| Crystal | Symmetry | System | Functional | Result |
|---|---|---|---|---|
| CuHgInTe3 | #20 | - | r²SCAN+rVV10 | E_f -0.28 eV per atom |
| Re3Ni | #59 | elements: metals | r²SCAN+rVV10 | lowest antisite pair formation energy 1.19 eV |